Task: estimate the r²SCAN+rVV10 result for monoclinic Hg₂ZnCl₆ (space group C2/c, No. 15).
Answer: average Bader volume of Hg 21.4 Å3, average Bader volume of Zn 12.4 Å3 and average Bader volume of Cl 30.0 Å3

Q: What does r²SCAN+rVV10 give for orthorhombic neptunium triiodide (space group Cmcm, No. 63)?
A: The total magnetic moment per atom is 0.00 μB per atom.

Q: What does DFT-r2SCAN give for Sc3Pt (space group Pnma)?
A: The Sc–Pt nearest-neighbor distance is 2.64 Å.

Task: estimate the DFT-r2SCAN result for Ag4Zn3Al (space group I4/mmm).
Answer: volume 15.7 A^3/atom

Q: What does DFT-r2SCAN give for Y3Mg3Pt2Al (space group P-62m)?
A: The unscreened free-electron (Drude) plasma energy is 3.84 eV, the minimum principal-axis bare plasma energy ħω_p,min is 2.66 eV, the first (lowest) plasmon energy is 12.74 eV, the localised surface plasmon Q factor (−ε1/ε2) for 633 nm light is 0.39, the total solar absorptance of an opaque surface is 36 % and the T_vis of a 10 nm film is 26 %.

Task: estimate the DFT-r2SCAN result for monoclinic BaMnGe₂S₆ (space group C2/c, No. 15).
Answer: average Bader volume of Ba 26.2 Å3, average Bader volume of Mn 12.4 Å3, average Bader volume of Ge 13.2 Å3 and average Bader volume of S 28.6 Å3

Task: estimate the DFT-r2SCAN result for Zr2Ti5Co2Pd (space group P4/mbm).
Answer: unscreened free-electron (Drude) plasma energy 2.71 eV, minimum principal-axis bare plasma energy ħω_p,min 1.91 eV, first (lowest) plasmon energy 15.02 eV, total solar absorptance of an opaque surface 40 %, T_vis of a 10 nm film 20 % and width of the hyperbolic frequency range 0.00 eV

Q: What does r²SCAN+rVV10 give for tetragonal Cu₂TaSe₄ (space group P-42m, No. 111)?
A: The principal component of the electric field gradient at the copper site is 1.31 ×10²¹ V/m², the EFG asymmetry (Cu) is 0.24, the magnitude of e²qQ/h at the Cu site is 6.97 MHz, the highest-frequency Cu NQR line is 3.52 MHz, the principal component of the electric field gradient at the tantalum site is 14.5 ×10²¹ V/m² and the EFG asymmetry (Ta) is 0.00.